1. SrSn2As2 (0001) [R-3m]/GeO2 (100) [P42/mnm] stack: r2SCAN+rVV10 (remark: this method failed a lab check: work of separation) ideal work of separation 0.33 J/m^2
2. GdTaO4 (001) [P2/c]/MoS2 (0001) [R3m] stack: r2SCAN+rVV10 ideal work of separation 0.34 J/m^2, shortest distance across the interface 2.89 Å, interface dipole potential 0.17 eV
3. La0.5Bi0.5InO3/PbHfO3 on PbHfO3(001): a dielectric-dependent hybrid+SOC (remark: this method failed a lab check: barrier for electrons) conduction band offset of the second layer with respect to the first layer -0.351 eV
4. film of AgAlTe2 (110) [I-42d] on GaSb (110) [F-43m]: hybrid DFT (HSE06) (remark: not checked against measurements) valence band offset of the film with respect to the substrate -0.81 eV, conduction band offset of the film with respect to the substrate 0.50 eV
5. ZrO2 (001) [P42/nmc]/ZrN (100) [Fm-3m] stack: r2SCAN+rVV10 (remark: carriers leaked into the film; an idealized interface; this method failed its lab check) relaxed-ion interfacial 1/C -1.0 m²/F, relaxed-ion interfacial contribution to the equivalent oxide thickness -0.4 Å
6. LiPH2O2 (2L): r2SCAN+rVV10 (remark: this method failed a lab check: normal stiffness) perpendicular interlayer spring constant per unit area (k_⊥) 30.5 GPa/nm
7. Cu3Al (100) [Pmmn]/ZnCO3 (10-14) [R-3c] stack: r2SCAN+rVV10 shortest distance across the interface 1.89 Å, interface dipole potential -0.09 eV
8. film of CuGaTe2 (110) [I-42d] on InGaAs2 (100) [P-4m2] [zincblende (110)]: hybrid DFT (HSE06) (remark: not checked against measurements) valence band offset of the film with respect to the substrate 0.22 eV, conduction band offset of the film with respect to the substrate 0.84 eV
9. crystalline ZrN on amorphous Al2O3 with 2 O/nm² between them: DFT (r2SCAN) (remark: a learned potential made the glass; this method failed its lab check) metal gate effective work function 3.825 eV
10. TiSi(010)/Si(110) interface with N substituted for Si, 1.59×10¹⁴/cm²: hybrid DFT (HSE06) (remark: another sort of site lies lower; a nearly equal site gives another shift; the contact is strongly strained; an idealized interface; the same calculation in r2SCAN failed its lab check) site energy w.r.t. the main interface site (substitutional, bulk-like Si) 2.45 eV, relative energy (Si site in the 3rd Si atomic layer vs. main interface site) 2.04 eV, energy change on moving the impurity from the main interface site to a substitutional site in the first silicon atomic layer 0.00 eV, ΔE (main interface site → interfacial interstitial site) -0.53 eV, energy change on moving the impurity from the main interface site to the Si site in the bulk of TiSi 1.90 eV
11. PtCoO2 (0001) [R-3m]/Al2O3 (0001) [R-3c]: r2SCAN+rVV10 with HSE06 band edges (remark: this method failed a lab check: a barrier's change between two metals on one substrate) electron Schottky barrier 3.27 eV, hole Schottky barrier 4.92 eV
12. TaSi2 (0001) [P6422]/CuAl2 (110) [I4/mcm] stack: r2SCAN+rVV10 ideal work of separation 3.50 J/m^2, shortest distance across the interface 2.46 Å, contact potential -0.12 eV
13. SrY gate electrode on a-SiO2: DFT (r2SCAN) (remark: a learned potential made the glass) metal gate effective work function 2.928 eV, metal work function after separation from the dielectric 2.485 eV
14. PdHg (101) [P4/mmm]/AgAlO2 (11-20) [P63/mmc]: r2SCAN+rVV10 with HSE06 band edges (remark: this method failed a lab check: a barrier's change between two metals on one substrate) electron Schottky barrier 1.33 eV, hole Schottky barrier 1.55 eV
15. Ti3Rh5/H-terminated diamond (110) interface: r2SCAN with HSE06 band edges (remark: this method failed its lab check) electron Schottky barrier 4.66 eV, hole Schottky barrier 0.64 eV
16. YF3 (001)–Ce (001) interface: r2SCAN+rVV10 with HSE06 band edges electron Schottky barrier 2.62 eV
17. amorphous Ta0.7Sm0.3O2.2 on 4H-SiC: r2SCAN with hybrid band edges (remark: a learned potential made the glass; this method failed a lab check: barrier for electrons; 4f levels left out) electron tunneling barrier 0.302 eV
18. film of CuAlO2 (10-10) [P63/mmc] on AgInS2 (110) [I-42d]: r2SCAN+rVV10 with HSE06 band edges valence band offset of the film with respect to the substrate -0.38 eV, conduction band offset of the film with respect to the substrate 1.67 eV
19. polar orthorhombic hafnia-type ZrO2 (110)–Nb (110) interface: r2SCAN+rVV10 (remark: this method failed a lab check: a work of adhesion's change between two substrates) ideal work of separation 2.13 J/m^2, adhesion work (no more than twice the surface energy of the metal) 2.13 J/m^2, wetting angle 98 deg
20. Pm-3m LiTl(100) on I41/amd YSi2(001): r2SCAN+rVV10 ideal work of separation 1.23 J/m^2, shortest distance across the interface 2.41 Å, contact potential -1.81 eV
21. Rh2Si/Si (001) interface, with B segregation: r2SCAN with HSE06 band edges (remark: this method failed its lab check) electron Schottky barrier 0.65 eV, hole Schottky barrier 0.47 eV
22. Cu (110)/1L MoSe2: r2SCAN+rVV10 with HSE06 band edges (remark: this method failed a lab check: a barrier's change between two contacts, against spectra) electron Schottky barrier 0.593 eV, hole Schottky barrier 1.212 eV
23. ScPt (110) [Pm-3m]/Ti3Al (10-10) [P63/mmc] stack: r2SCAN+rVV10 ideal work of separation 3.52 J/m^2, shortest distance across the interface 2.47 Å, contact potential 0.13 eV
24. film of PbSe (110) [Fm-3m] on CaF2 (110) [Fm-3m]: r2SCAN+rVV10 with HSE06 band edges valence band offset of the film with respect to the substrate 5.13 eV
25. MgRh/CdS (10-10) interface: r2SCAN with HSE06 band edges (remark: this method failed its lab check) electron Schottky barrier 0.09 eV, hole Schottky barrier 2.07 eV
26. C (0001) [P63/mmc]/MgO (100) [Fm-3m] stack: r2SCAN+rVV10 shortest distance across the interface 3.29 Å, interface dipole potential -0.34 eV
27. Ti3AlC (100) [Pm-3m]/BaCu2Se2 (100) [Pnma]: r2SCAN+rVV10 with HSE06 band edges (remark: this method failed a lab check: a barrier's change between two metals on one substrate) electron Schottky barrier 0.62 eV, hole Schottky barrier 1.07 eV
28. Ag host with Ru solute at T = 450 K: DFT (r2SCAN) free energy of grain boundary segregation -0.042 eV, GB segregation energy at the energetically preferred site -0.045 eV, solute misfit volume -2.794 Å^3
29. PrCd (110) [Pm-3m]/CoSi (110) [P213] stack: r2SCAN+rVV10 ideal work of separation 2.64 J/m^2, shortest distance across the interface 2.63 Å, contact potential -1.56 eV
30. film of CuInS2 (103) [I-42d] on AgGaS2 (103) [I-42d], fit 2: hybrid DFT (HSE06) (remark: not checked against measurements) valence band offset of the film with respect to the substrate 0.55 eV, conduction band offset of the film with respect to the substrate -0.54 eV
31. TiGa3 (101) [I4/mmm]/Sr4P2O (001) [I4/mmm] stack: r2SCAN+rVV10 shortest distance across the interface 2.31 Å, interface dipole potential 2.17 eV
32. Ag (100) [Fm-3m]/ThCu2P2 (0001) [P-3m1]: r2SCAN+rVV10 with HSE06 band edges (remark: this method failed a lab check: a barrier's change between two metals on one substrate) electron Schottky barrier -0.05 eV, hole Schottky barrier 0.40 eV